Ca2OS5Ti2 (space group Fmm2, no. 42) was studied in MACE-MPA-0 (machine-learned potential) (remark: doubtful: the cell and its end members may not have kept one structure), where its ΔE_mix vs. I4/mcm CaTiO3 and I4/mcm CaTiS3 equals -9.541 meV atom⁻¹.